RhH(CO)4 adsorbed on Rh(111) precovered with 7.9 CO per nm², 1.01 nm² cell; rev-vdW-DF2 (remark: this method missed its lab check on clean surfaces; a bond is so stretched that an adsorbate may be little more than its pieces; a ligand is bound by another atom than usual; a pose with a barely broken bond is lower; an adsorbed state may be short-lived); adsorption energy (negative if bound): -2.58 eV
Ni(PF3)4 on Al/Ni-terminated NiAl(110) with 2.4 preadsorbed CH3 per nm², 1.64 nm² of surface per periodic cell; rev-vdW-DF2 (remark: this method missed its lab check on clean surfaces); adsorption energy (negative if bound): -0.50 eV; change in adsorption energy from the clean surface (positive if weaker): -0.05 eV